First-principles data

r2SCAN+rVV10 predicts that the ligand transfer F* + TiCl4 → Cl* + TiFCl3, which hands Cl to a top Li atom (originally bonded to 5 F) on LiF (100) (lateral cell area of 1.18 nm²) (remark: the saddle covers only part of the step) has a transition-state Bader charge of the reacting Li atom of 0.91 e, a transition-state Bader charge of the reacting F atom of -0.91 e, a transition-state Bader charge of the reacting Ti atom of 2.05 e and a transition-state Bader charge of the reacting Cl atom of -0.52 e.